DFT results

MACE-MPA-0 (machine-learned potential) run on LaTlS2 (Imma) finished: formation energy = -1.42 eV atom⁻¹
MS0 run on Cu2ZnSnSTe3 (Cm) (remark: doubtful: it includes the strain energy of another functional's geometry) finished: formation energy = -0.25 eV atom⁻¹